First-principles data

Si0.5Ge0.5(100)(2×1) with one F per dimer atom, etch step (*Si)2(*SiF)GeF + HF(g) → (*Si)(*SiF)GeF2 + *SiH (HF breaking the Ge-Si back bond), Ge site with initial d(Ge–F) = 1.74 Å and d(Ge–Si) = 2.40, 2.41, 2.46 Å, 1.22 nm² supercell
functional: r2SCAN+rVV10
remark: this method missed its lab check on barriers; one random arrangement of the alloy
energy barrier from the adsorbed state: 1.81 eV
saddle-point energy relative to the separated reactants: 1.23 eV
reverse reaction barrier: 1.27 eV

Ge(110) surface with each topmost Ge atom bonded to one H atom, etch step (*Ge)(*GeH)2GeH + HCl(g) → (*Ge)(*GeH)2GeCl + H2(g) (HCl replacing H), supercell cross-section 1.36 nm²
functional: HSE06-D3(BJ)//r2SCAN+rVV10 with a CCSD(T) cluster correction
remark: r2SCAN+rVV10 missed its lab check on barriers
activation energy Ea with respect to the adsorbed reactant state: 1.66 eV
saddle-point energy relative to the separated-reactant asymptote: 1.52 eV